According to r2SCAN+D3(BJ), the (010) surface of Mo₂V [Cmcm] (6.5 Å film) has a work function Φ of 4.7 eV.

According to HLE16, a nitrogen substitutional on oxygen (site 2 of 2) in a sheet of Cl₂MoO₂ (25% N) (remark: doubtful) has a work function Φ of 9.3 eV.

At the DFT-HSE06 level, the (001) surface of AsBiSr [Cmcm] (10.8 Å film) shows a work function Φ of 3.7 eV.

According to v2-sregTM, the (100) surface of CaGePd₂Si [I4mm] (8.4 Å film) has a work function Φ of 4.1 eV.

According to TM, the (10-11) surface of Pd₄SnY₂ [R-3m] (7.7 Å film) has a work function Φ of 3.3 eV.

At the DFT-r2SCAN level, the (110) surface of HfZrMoZn [P4mm] (4.8 Å film) shows a work function Φ of 4.2 eV.

According to r2SCAN+rVV10, the (100) surface of As₂Sr₃ [Immm] (9.1 Å film) has a work function Φ of 3.0 eV.

According to DFT-PBEsol, the (101) surface of Fe5PtPd4 [P4/mmm] (10.6 Å film) has a work function Φ of 4.6 eV.

According to DFT-PBEsol, the (100) surface of Al₂As₅GaIn₂ [C2] (4.6 Å film) has a work function Φ of 4.8 eV.

At the DFT-PBEsol level, the (11-20) surface of CaIn₂LaPt₄ [P-6m2] (9.2 Å film) shows a work function Φ of 3.8 eV.

According to DFT (LDA), the (101) surface of Ti3MoCo2 [P4/mmm] (5.7 Å film) has a work function Φ of 4.2 eV.

According to DFT-PBEsol, the (11-20) surface of C₂GeInTi₄ [P-6m2] (6.2 Å film) has a work function Φ of 3.4 eV.

At the DFT-PBEsol level, the (110) surface of CuPd₄ [I4/mmm] (7.7 Å film) shows a work function Φ of 5.2 eV.

According to optPBE-vdW, the (110) surface of Pt₃RuY₄ [P4/mmm] (12.1 Å film) has a work function Φ of 3.6 eV.

At the DFT-HSE06 level, a (110) film of AgAuSc (about 7 Å thick) shows a work function Φ of 4.1 eV.

At the HSEsol level, the (100) surface of IrRhCo2 [I-4m2] (3.6 Å film) shows a work function Φ of 4.7 eV.

According to DFT-PBEsol, the (001) surface of InLaZn₂ [Pmma] (7.7 Å film) has a work function Φ of 3.6 eV.

At the DFT-r2SCAN level, the (0001) surface of AuNi₃Sb₈ [R-3] (10.9 Å film) shows a work function Φ of 4.5 eV.

According to DFT-HSE06, the (101) surface of Bi₃Pd₄ [I4/mmm] (10.4 Å film) has a work function Φ of 4.3 eV.

According to rev-vdW-DF2, the (10-10) surface of BaCuGa₄Pt₂ [R-3m] (4.9 Å film) has a work function Φ of 4.0 eV.

According to r2SCAN+rVV10, the (110) surface of CoFe₂Ni₄ [I4/mmm] (8.7 Å film) has a work function Φ of 4.7 eV.

According to HISS, the (11-20) surface of C₂HfSc₃Sn₂ [P3m1] (8.3 Å film) has a work function Φ of 3.3 eV.

At the BEEF-vdW level, the (100) surface of LaTeSe2O [P4/nmm] (8.2 Å film) shows a work function Φ of 4.7 eV.

At the DFT (LDA) level, the (11-20) surface of CNSn₂Zr₄ [P-3m1] (6.6 Å film) shows a work function Φ of 3.8 eV.

According to DFT-PBEsol, the (010) surface of SrRh2B2 [Fddd] (7.0 Å film) has a work function Φ of 3.9 eV.

According to DFT-r2SCAN, the (100) surface of Cl₄CrRb₂ [I4/mmm] (9.9 Å film) has a work function Φ of 3.2 eV.

According to DFT-PBEsol, the (100) surface of Cu₃Ni₄Ti [I4/mmm] (7.3 Å film) has a work function Φ of 4.6 eV.

At the DFT-PBEsol level, the (001) surface of RhTi₃ [Cmcm] (13.1 Å film) shows a work function Φ of 4.3 eV.

According to DFT (LDA), the (100) surface of Mg2Ru2P [P4/mbm] (12.0 Å film) has a work function Φ of 3.8 eV.

According to DFT-r2SCAN, a (001) film of Pt₄Ti (about 14 Å thick (on the ordered crystal's own axes), with Ir for the outermost Pt) has a work function Φ of 4.8 eV.

At the DFT-HSE06 level, a (11-20) film of LaTaSi3 (about 9 Å thick (on the ordered crystal's own axes), with Sn for the outermost Si) shows a work function Φ of 4.2 eV.

According to DFT-r2SCAN, the (001) surface of AsAuTe [C2/m] (19.7 Å film) has a work function Φ of 4.5 eV.